First-principles data

1. LiMg2Ga in P63/mmc: r²SCAN, for the best-conducting or the mean polarisation photon energy at which the interband ε2 reaches 1 for the best-conducting or the mean polarization 0.48 eV, energy of the lowest-lying plasmon mode for the most conducting or the mean polarization 11.79 eV
2. Cs2Ag3BH4 in P3: r²SCAN+rVV10, for the best-conducting or the mean polarisation photon energy at which the interband ε2 reaches 1 for the best-conducting or the mean polarization 0.45 eV, energy of the lowest-lying plasmon mode for the most conducting or the mean polarization 2.84 eV
3. Sc₂NF₂ in P3̄m1, #164: r²SCAN+rVV10, for the best-conducting or the mean polarisation photon energy at which the interband ε2 reaches 1 for the best-conducting or the mean polarization 2.29 eV, energy of the lowest-lying plasmon mode for the most conducting or the mean polarization 2.17 eV
4. SrAlSi in P6̄m2, #187: r²SCAN, for the best-conducting or the mean polarisation photon energy at which the interband ε2 reaches 1 for the best-conducting or the mean polarization 0.80 eV